Calculated properties

We ran vdW-DF-cx+U on PdLaSb (space group F-43m, no. 216) and found that its theoretical smallest direct gap is 0.987 eV.
When RbNaPH (space group P3m1) is calculated with DFT-r2SCAN, the mean electron effective mass is 0.31 electron masses.
When Cu3AsSe4 (space group I-42m, no. 121) (-0.8% uniaxial strain along [001]) is calculated with DFT-PBEsol, the theoretical band gap is 0.00 eV. Experiment gives unstrained Cu3AsSe4 (I-42m) a band gap of 0.88 eV (298 K).
We ran WC on discandium carbide (Sc2C) (space group P-3m1, no. 164) (+1% biaxial strain in the (0001) plane) (remark: without LO-TO splitting) and found that its highest zone-center phonon frequency is 462 cm⁻¹.
When discandium trisulfide (Sc2S3) (space group C2/m, no. 12) is calculated with PET-MAD-S 1.6 (machine-learned potential), the mean lattice thermal conductivity at 300 K is 5.727 W/(m K) and the mean lattice thermal conductivity at 300 K with a single isotope of each element is 5.745 W/(m K).
When Ag2ZnSnS4 (space group I-4) is calculated with PET-OMat-S (machine-learned potential), the mean lattice thermal conductivity at 300 K is 1.078 W/(m K), the lattice thermal conductivity across the c axis at 300 K is 1.122 W/(m K), the lattice thermal conductivity along the c axis at 300 K is 0.991 W/(m K) and the mean lattice thermal conductivity at 300 K with a single isotope of each element is 1.082 W/(m K).
When strontium dioxide (SrO2) (space group Immm, no. 71) (at 7.5 GPa) is calculated with DFT-HSE06, the theoretical smallest direct gap is 4.503 eV.
We ran DFT-r2SCAN on ordered Hg0.8Zn0.2S0.4Se0.6 (space group Imm2, no. 44) (remark: without LO-TO splitting) and found that its highest zone-center phonon frequency is 295 cm⁻¹.
When CsCl-type RuV (-2% biaxial strain in the (111) plane) is calculated with HISS, the theoretical band gap is 0.00 eV. Experimentally, unstrained RuV (CsCl type, Pm-3m) has a band gap of 0 eV (a metal, no gap).
When ordered Ti0.5Hf0.5SSe (space group P-3m1, no. 164) (at 6 GPa) is calculated with HSE06+D3(BJ) (remark: without LO-TO splitting), the highest zone-center phonon frequency is 375 cm⁻¹.
We ran DFT-PBEsol on TiMoZr2Si4 (space group Pm, no. 6) and found that its lowest optical phonon at the zone centre (negative if imaginary) is 139.3 cm⁻¹.
We ran HSE06+D3(BJ) on carbon bisulfide (CS2) (space group R-3c, no. 167) (at 4 GPa) and found that its volume is 19.8 Å³ per atom.